Simulation summary

* TiPd4Ge3 (#139): DFT (r2SCAN) crystallographic density D_x 9.340 g cm⁻³, ⟨d_NN⟩ 2.682 Å, cell length a 4.526 Å, lattice parameter c 12.00 Å, average distance from the Pd site to its 8 nearest neighbors 2.716 Å
* Nb4Sn4BiSb3 (#107): DFT (r2SCAN) crystallographic density D_x 8.851 g cm⁻³, ⟨d_NN⟩ 2.917 Å, cell length a 5.615 Å, lattice parameter c 16.91 Å, average distance from the Sn site to its 8 nearest neighbors 2.882 Å
* Zn5Ir6Al (#71): DFT (r2SCAN) crystallographic density D_x 15.45 g cm⁻³, ⟨d_NN⟩ 2.586 Å, cell length a 4.240 Å, b-axis lattice constant 6.008 Å, lattice parameter c 12.72 Å, average first-shell bond length around the Zn site 2.725 Å
* Ti2Ag (#63): DFT-PBEsol crystallographic density D_x 6.877 g cm⁻³, ⟨d_NN⟩ 2.783 Å, cell length a 4.127 Å, b-axis lattice constant 12.60 Å, lattice parameter c 3.782 Å
* SrAg2GeS3Se (P2): hybrid DFT (HSE06) crystallographic density D_x 4.839 g cm⁻³, ⟨d_NN⟩ 2.427 Å, cell length a 6.868 Å, b-axis lattice constant 7.806 Å, lattice parameter c 7.055 Å, cell angle beta (conventional cell) 90.41 °
* Hg2Cd3S4Se (#119): hybrid DFT (HSE06) crystallographic density D_x 5.941 g cm⁻³, ⟨d_NN⟩ 2.569 Å, cell length a 4.215 Å, lattice parameter c 29.75 Å, average distance from the Cd site to its 4 nearest neighbors 2.586 Å
* Co2Pt3Ni2 (R3m): DFT-PBEsol crystallographic density D_x 15.24 g cm⁻³, ⟨d_NN⟩ 2.529 Å, cell length a 2.650 Å, lattice parameter c 44.10 Å, average distance from the Pt site to its 12 nearest neighbors 2.675 Å
* Ti2NiAs (#11): DFT (r2SCAN) crystallographic density D_x 6.402 g cm⁻³, ⟨d_NN⟩ 2.449 Å, cell length a 5.000 Å, b-axis lattice constant 3.567 Å, lattice parameter c 7.094 Å, cell angle beta (conventional cell) 109.9 °
* Mg2Zn5O7 (#44), Imm2 ordering, 43% unlike pairs: hybrid DFT (HSE06) crystallographic density D_x 4.833 g cm⁻³, ⟨d_NN⟩ 1.975 Å, cell length a 3.243 Å, b-axis lattice constant 22.68 Å, lattice parameter c 4.555 Å
* ZnHg4SeTe4 (Imm2): DFT (r2SCAN) crystallographic density D_x 7.351 g cm⁻³, ⟨d_NN⟩ 2.749 Å, cell length a 4.533 Å, b-axis lattice constant 4.537 Å, lattice parameter c 32.01 Å, average distance from the Zn site to its 4 nearest neighbors 2.680 Å
* HgVS2 (#26), ferromagnetic (100) planes stacked antiferromagnetically: rVV10 crystallographic density D_x 6.383 g cm⁻³, ⟨d_NN⟩ 2.485 Å
* Y2AuCd (#225): DFT-PBEsol crystallographic density D_x 8.587 g cm⁻³, ⟨d_NN⟩ 3.128 Å, cell length a 7.223 Å, average distance from the Cd site to its 8 nearest neighbors 3.128 Å
* AlHfTaO6 (#102): DFT (r2SCAN) crystallographic density D_x 8.110 g cm⁻³, ⟨d_NN⟩ 1.946 Å, cell length a 4.653 Å, lattice parameter c 9.125 Å, average distance from the Hf site to its 6 nearest neighbors 2.070 Å
* HfZrAg (#123): DFT (r2SCAN) crystallographic density D_x 10.04 g cm⁻³, ⟨d_NN⟩ 3.011 Å, cell length a 3.231 Å, lattice parameter c 11.96 Å, shortest Ag nearest-neighbor distance 2.988 Å
* Y3Ni4Sn4 (#71): DFT (r2SCAN) crystallographic density D_x 7.505 g cm⁻³, ⟨d_NN⟩ 2.724 Å, cell length a 4.345 Å, b-axis lattice constant 7.010 Å, lattice parameter c 14.19 Å, average first-shell bond length around the Sn site 2.842 Å
* Sn3SeTe5 (#156): rev-vdW-DF2 crystallographic density D_x 6.567 g cm⁻³, ⟨d_NN⟩ 3.018 Å, cell length a 4.297 Å, lattice parameter c 16.97 Å, average distance from the Sn site to its 6 nearest neighbors 3.029 Å
* Ti3Au3Zn3Al2Ga (#2), P-1 ordering, 44% unlike pairs: DFT (r2SCAN) crystallographic density D_x 9.351 g cm⁻³, ⟨d_NN⟩ 2.744 Å, cell length a 5.668 Å, b-axis lattice constant 8.733 Å, lattice parameter c 8.927 Å
* CrVO4 (C2/m): DFT (r2SCAN) crystallographic density D_x 4.110 g cm⁻³, ⟨d_NN⟩ 1.792 Å, cell length a 11.84 Å, b-axis lattice constant 3.728 Å, lattice parameter c 6.409 Å, cell angle beta (conventional cell) 107.6 °
* SnPb7Se4Te4 (Pm): r2SCAN+rVV10 crystallographic density D_x 7.941 g cm⁻³, ⟨d_NN⟩ 3.083 Å, cell length a 8.915 Å, b-axis lattice constant 4.453 Å, lattice parameter c 13.37 Å, cell angle beta (conventional cell) 109.3 °
* MoFeIrSn (#160): DFT-PBEsol crystallographic density D_x 12.73 g cm⁻³, ⟨d_NN⟩ 2.684 Å, cell length a 4.400 Å, lattice parameter c 10.79 Å, average distance from the Sn site to its 8 nearest neighbors 2.696 Å
* Mg6MnAs2 (#189): DFT (r2SCAN) crystallographic density D_x 3.220 g cm⁻³, ⟨d_NN⟩ 2.777 Å, cell length a 7.196 Å, lattice parameter c 4.032 Å, average first-shell bond length around the Mg site 3.079 Å
* YbRuO3 (#62): DFT-PBEsol crystallographic density D_x 9.687 g cm⁻³, ⟨d_NN⟩ 2.054 Å, cell length a 5.691 Å, b-axis lattice constant 7.530 Å, lattice parameter c 5.154 Å, average distance from the Ru site to its 6 nearest neighbors 2.020 Å
* Cd3SnSi2O8 (#12): hybrid DFT (HSE06) crystallographic density D_x 5.368 g cm⁻³, ⟨d_NN⟩ 1.836 Å, b-axis lattice constant 6.274 Å, lattice parameter c 5.281 Å, cell angle beta (conventional cell) 92.34 °, average first-shell bond length around the Cd site 2.335 Å
* C8H8Sb2Se2 (#15), under 3 GPa pressure: rVV10 crystallographic density D_x 3.497 g cm⁻³, ⟨d_NN⟩ 1.375 Å, average first-shell bond length around the Sb site 2.239 Å
* V2S5 (P21/m): r2SCAN+D3(BJ) crystallographic density D_x 3.102 g cm⁻³, ⟨d_NN⟩ 2.151 Å, cell length a 7.502 Å, b-axis lattice constant 4.465 Å, lattice parameter c 8.383 Å, cell angle beta (conventional cell) 91.94 ° [observed: V2S5 (phase not stated): density = 3 g/cm³ (specific gravity)]
* W (I4/mmm): DFT-PBEsol crystallographic density D_x 19.05 g cm⁻³, ⟨d_NN⟩ 2.664 Å, cell length a 2.664 Å, lattice parameter c 4.516 Å, average distance from the W site to its 12 nearest neighbors 2.848 Å [observed: W (cubic, Im-3m): density = 19.3 g/cm³]
* B4N3Sb (#38): DFT (r2SCAN) crystallographic density D_x 3.902 g cm⁻³, ⟨d_NN⟩ 1.543 Å, cell length a 2.640 Å, b-axis lattice constant 7.632 Å, lattice parameter c 8.746 Å, average distance from the Sb site to its 4 nearest neighbors 2.380 Å
* CaAl2P2 (R-3m): DFT (r2SCAN) crystallographic density D_x 2.425 g cm⁻³, ⟨d_NN⟩ 2.528 Å, cell length a 3.841 Å, lattice parameter c 25.09 Å, average distance from the P site to its 3 nearest neighbors 2.429 Å
* YIn2BiTe4 (#10): DFT (r2SCAN) crystallographic density D_x 6.284 g cm⁻³, ⟨d_NN⟩ 3.184 Å, cell length a 7.816 Å, b-axis lattice constant 4.478 Å, lattice parameter c 8.251 Å, cell angle beta (conventional cell) 108.2 °
* VWS2Se2 (#164): r2SCAN+D3(BJ) crystallographic density D_x 6.664 g cm⁻³, ⟨d_NN⟩ 2.421 Å, cell length a 3.238 Å, lattice parameter c 25.07 Å, average distance from the V site to its 6 nearest neighbors 2.417 Å
* BaGa2HfO6 (#123): DFT (r2SCAN) crystallographic density D_x 8.120 g cm⁻³, ⟨d_NN⟩ 2.052 Å, cell length a 3.826 Å, lattice parameter c 7.703 Å, average distance from the Ga site to its 6 nearest neighbors 1.933 Å
* LaIrAg (#74): DFT (r2SCAN) crystallographic density D_x 11.89 g cm⁻³, ⟨d_NN⟩ 2.873 Å, cell length a 5.270 Å, b-axis lattice constant 5.772 Å, lattice parameter c 8.062 Å, average distance from the Ag site to its 6 nearest neighbors 2.750 Å